* dication [Y(C₆H₅O₂)(H₂O)₆]²⁺ in water, dodecahedral, singlet, ligand bound by 1 phenolic O and 1 phenolic OH, protonated at coordinated phenolic O; ligand, in any protonation state: catecholate: ωB97M-V/SMD//B3LYP-D4 with no outer waters Y charge in Knizia's intrinsic atomic orbital scheme 1.46 e, q_IAO(cat) -0.50 e, mean IAO fragment charge per aquo ligand 0.17 e, net atomic charge of the most positive H from IAO population analysis 0.435 e